Calculated properties

HSE06 at r2SCAN's lattice gives N at an interstitial site in monoclinic ordered Hf<sub>0.5</sub>Zr<sub>0.5</sub>O<sub>2</sub> (Pc, no. 7) (polar o-phase, Hf/Zr on alternating (001) planes, q = +3, defect point group C1) a mean separation of the defect's nitrogen atom from 3 neighbouring oxygen atoms of 1.400 angstrom. PBEsol at r2SCAN's lattice predicts that Nb substituting for Hf paired with N at an interstitial site in monoclinic HfO<sub>2</sub> (charge state +4, C1 symmetry) has a mean separation of the defect's nitrogen atom from 3 neighbouring oxygen atoms of 1.419 angstrom.